## corundum-type Ti2O3 [R-3c]
PBE results
remark: doubtful
density of states within about 0.2 eV of the Fermi level: 0.417 states/eV per atom

## cubic NiAg intermetallic [Pm-3m, no. 221]
PBEsol results
remark: doubtful
density of states within about 0.2 eV of the Fermi level: 1.192 states/eV per atom
spin polarisation near the Fermi level: -52.46 %

## AgCuAu2Sn2 [Immm], (100) surface, 8.1 Å film
PBE results
density of states within about 0.2 eV of the Fermi level: 0.317 states/eV per atom

## hcp elemental lead
PBE results
density of states within about 0.2 eV of the Fermi level: 0.536 states/eV per atom

## cubic indium metal [Im-3m, no. 229]
LDA results
density of states within about 0.2 eV of the Fermi level: 0.454 states/eV per atom
mean Fermi velocity: 15.29 10⁵ m/s

## Fe2SSe [P4mm]
PBE results
remark: doubtful
density of states within about 0.2 eV of the Fermi level: 0.628 states/eV per atom
mean Fermi velocity: 2.826 10⁵ m/s

## orthorhombic AsTeTi [Immm, no. 71], (100)-oriented surface, 3.5 Å film
LDA results
remark: doubtful
density of states within about 0.2 eV of the Fermi level: 0.339 states/eV per atom

## gold, thin film exposing the (111) face, about 13 Å thick
PBEsol results
density of states within about 0.2 eV of the Fermi level: 0.268 states/eV per atom

## hexagonal SrGaAl intermetallic [P-6m2, no. 187], (11-20)-oriented surface, 10.9 Å film
PBEsol results
density of states within about 0.2 eV of the Fermi level: 0.865 states/eV per atom

## TiReSi, (10-10) film, about 8 Å thick (on the ordered crystal's own axes)
r²SCAN+SOC results
density of states within about 0.2 eV of the Fermi level: 0.702 states/eV per atom

## fcc elemental rhodium, (001)-oriented surface, 23.0 Å film
WC results
density of states within about 0.2 eV of the Fermi level: 1.454 states/eV per atom

## hexagonal manganese molybdenum nitride (MnMoN2) [P63/mmc, no. 194]
r2SCAN results
density of states within about 0.2 eV of the Fermi level: 0.314 states/eV per atom
largest spin moment on one atom: 2.386 μB